Calculations on Rh2As [#225] with GAM yield a calculated energy gap of 0.00 eV. Calculations on HfSnS3Te [P3m1] with HSE06 yield a calculated energy gap of 0.00 eV. Calculations on CoSn2 (cobalt distannide) [#140] with LDA+SOC yield a calculated energy gap of 0.00 eV. Calculations on Ti6Al2C [#123] (using the Ti6Ga2C cell parameters) with HSE06 yield a calculated energy gap of 0.00 eV. Calculations on TiW2 [#227] with PBEsol+DMFT yield a calculated energy gap of 0.00 eV. Calculations on BaMg3La2 [P4/mmm] (-4.5% uniaxial strain along [110]) with HSE06 yield a calculated energy gap of 0.00 eV. Calculations on In3Te2 [#12] with r²SCAN+SOC yield a calculated energy gap of 0.00 eV. Calculations on ordered Mg0.8Zn0.2O [#87] ((100) plane strained biaxially by +1%) with SCAN yield a calculated energy gap of 3.97 eV. With M06-SX, we obtain for SbGa3N3As [#156] a calculated energy gap of 0.00 eV. With MS1, we obtain for NaLaTi2O6 (sodium lanthanum titanate) [#146] (remark: doubtful) a calculated energy gap of 2.64 eV. With HSEsol, we obtain for Ti2MoGe2Si4 [C222] a calculated energy gap of 0.00 eV. Calculations on HfV2Al4 [#139] (using the HfV2Ga4 cell parameters) with HSE06 yield a calculated energy gap of 0.00 eV. With PBEsol, we obtain for LaRuSn3 [I4mm] a calculated energy gap of 0.00 eV. As measured, LaRuSn3 (Pr3Rh4Sn13 type, Pm-3n) has a band gap of 0 eV (a metal, no gap). With rev-vdW-DF2, we obtain for Sr4GeTeI2 [#10] (remark: doubtful: the gap is so narrow that the bands may be crossed or inverted) a calculated energy gap of 0.09 eV. Calculations on Sn2Bi2Te5 [#164] with r²SCAN+rVV10 yield a calculated energy gap of 0.60 eV. Calculations on HfCu2Al [P63/mmc] (on the lattice of TiCu2Al) with r²SCAN+D3(BJ)-ATM yield a calculated energy gap of 0.00 eV. Calculations on Li3NbO4 (trilithium niobate) [#139] (under 1.5 GPa) with PBEsol yield a calculated energy gap of 1.18 eV. With SCAN, we obtain for SnS2 (tin(IV) sulfide) [#60] a calculated energy gap of 0.00 eV. Experimentally, SnS2 (P-3m1) has a band gap of 2.1 eV (n-type). With HSE06, we obtain for TiS (titanium(II) sulfide) [#194] ([1-100] axis strained uniaxially by -1.2%) a calculated energy gap of 0.00 eV. Calculations on MgCd2WO6 [R3] (on the lattice of MgZn2WO6) with M06-SX yield a calculated energy gap of 4.68 eV. With HSE06, we obtain for AgAlTe2 (silver aluminium telluride) [#156] a calculated energy gap of 0.54 eV. In experiments on AgAlTe2 (chalcopyrite, I-42d), the band gap is 2.27 eV (direct). Calculations on MgHfN2 [R-3m] with HSE06 yield a calculated energy gap of 1.85 eV. With EV93, we obtain for Ga2Sb4N3As3 [#25] a calculated energy gap of 0.00 eV. With HSE06, we obtain for IrRhCdAl [#216] a calculated energy gap of 0.00 eV.